Computed values

According to DFT-LDA, Cr3C2 (Pnma) has a density of electronic states g(E) within roughly 0.4 eV on either side of the Fermi level of 0.701 states/eV per atom. According to r²SCAN+rVV10, BaZn2 (No. 74) has a density of electronic states g(E) within roughly 0.4 eV on either side of the Fermi level of 0.626 states/eV per atom. According to GGA-PBEsol, CuCo2Al3 (No. 139) (shear strain of +4.5% between the [100] and [001] directions) has a density of electronic states g(E) within roughly 0.4 eV on either side of the Fermi level of 0.507 states/eV per atom, a strain energy of 10.08 meV per atom and a shearing stress of 6.081 GPa. According to vdW-DF2, Sc3SbTe2 (No. 15) has a density of electronic states g(E) within roughly 0.4 eV on either side of the Fermi level of 0.741 states/eV per atom. At the HSE12 level, Ir2AuCu21 (No. 10) shows a density of electronic states g(E) within roughly 0.4 eV on either side of the Fermi level of 0.274 states/eV per atom. According to HSE06 hybrid DFT, LiNbIrAl (No. 111) has a density of electronic states g(E) within roughly 0.4 eV on either side of the Fermi level of 0.129 states/eV per atom. At the optB88-vdW level, CuWS4 (No. 13) shows a density of electronic states g(E) within roughly 0.4 eV on either side of the Fermi level of 0.497 states/eV per atom. According to r2SCAN meta-GGA, La8Ga6AlTl (No. 42) has a density of electronic states g(E) within roughly 0.4 eV on either side of the Fermi level of 0.911 states/eV per atom. According to GGA-PBEsol, FeRh2Ge (No. 139) (moments aligned in the same direction) has a density of electronic states g(E) within roughly 0.4 eV on either side of the Fermi level of 0.814 states/eV per atom, an electron spin polarization in an energy window around EF of -54.34 % and a highest spin magnetic moment among all atomic sites of 2.950 Bohr magnetons. At the r2SCAN meta-GGA level, ordered SnTiS1.5Te2.5 (No. 156) shows a density of electronic states g(E) within roughly 0.4 eV on either side of the Fermi level of 0.534 states/eV per atom. According to r2SCAN meta-GGA, TaV2Nb2Si10 (No. 139) (at a pressure of 2.5 GPa) has a density of electronic states g(E) within roughly 0.4 eV on either side of the Fermi level of 0.339 states/eV per atom. According to r2SCAN meta-GGA, Pt4Se (No. 114) has a density of electronic states g(E) within roughly 0.4 eV on either side of the Fermi level of 0.569 states/eV per atom. At the GGA-PBEsol level, Fe2Ni9Si (No. 123) shows a density of electronic states g(E) within roughly 0.4 eV on either side of the Fermi level of 0.834 states/eV per atom, an electron spin polarization in an energy window around EF of -40.77 %, a Voigt–Reuss–Hill shear modulus of 105.7 GPa, a Young's modulus E in the Hill approximation of 274.5 GPa, an elastic stiffness c11 of 318.1 GPa and an elastic stiffness c12 of 184.1 GPa. According to HSE06 hybrid DFT, Sc3CoAg2 (No. 65) (-1.2% (001) biaxial strain) has a density of electronic states g(E) within roughly 0.4 eV on either side of the Fermi level of 0.542 states/eV per atom, a strain energy of 2.006 meV per atom and a mean biaxial stress (tension positive) of -1.245 GPa. At the GGA-PBEsol level, Fe2Ni9Sn (No. 123) shows a density of electronic states g(E) within roughly 0.4 eV on either side of the Fermi level of 0.833 states/eV per atom, an electron spin polarization in an energy window around EF of -41.48 %, a highest spin magnetic moment among all atomic sites of 2.844 Bohr magnetons, a MCA energy (positive for easy-axis anisotropy) of 0.000 meV per atom, a volumetric magnetocrystalline anisotropy Kmc (positive for easy axis, negative for easy plane) of -0.004 MJ/m³ and an orbital magnetic moment μL of the most magnetic species of 0.052 Bohr magnetons. At the HSEsol level, Ta7VC4 (No. 6) shows a density of electronic states g(E) within roughly 0.4 eV on either side of the Fermi level of 0.191 states/eV per atom. At the DFT-LDA level, orthorhombic Ni2Si shows a density of electronic states g(E) within roughly 0.4 eV on either side of the Fermi level of 0.405 states/eV per atom. At the DFT-LDA level, SnHg2STe2 (No. 12) shows a density of electronic states g(E) within roughly 0.4 eV on either side of the Fermi level of 0.323 states/eV per atom. According to HSEsol, Ti5Co2 (No. 15) (at a pressure of 10 GPa) (remark: doubtful: the cell's symmetry or starting geometry may have kept it from a lower structure) has a density of electronic states g(E) within roughly 0.4 eV on either side of the Fermi level of 0.482 states/eV per atom. At the BEEF-vdW level, Mo2Se3Te (Pm) shows a density of electronic states g(E) within roughly 0.4 eV on either side of the Fermi level of 0.307 states/eV per atom. According to optB88-vdW, MgCr3VTe8 (No. 160) has a density of electronic states g(E) within roughly 0.4 eV on either side of the Fermi level of 0.392 states/eV per atom, an electron spin polarization in an energy window around EF of 57.95 % and a highest spin magnetic moment among all atomic sites of 2.967 Bohr magnetons. According to r2SCAN meta-GGA, Ti3WO8 (Immm) has a density of electronic states g(E) within roughly 0.4 eV on either side of the Fermi level of 0.391 states/eV per atom and an electron spin polarization in an energy window around EF of 56.58 %. According to DFT-LDA, LaMnAl6 (P4/mmm) (spins ferromagnetic) has a density of electronic states g(E) within roughly 0.4 eV on either side of the Fermi level of 0.606 states/eV per atom, an electron spin polarization in an energy window around EF of -34.27 % and a highest spin magnetic moment among all atomic sites of 1.782 Bohr magnetons. At the GGA-PBEsol level, Co2Ge (No. 62) (-0.8% uniaxial deformation along [010]) shows a density of electronic states g(E) within roughly 0.4 eV on either side of the Fermi level of 1.092 states/eV per atom, an electron spin polarization in an energy window around EF of -20.70 %, a highest spin magnetic moment among all atomic sites of 0.594 Bohr magnetons, a strain energy of 0.543 meV per atom and a uniaxial stress (+ tensile, − compressive) of -1.839 GPa.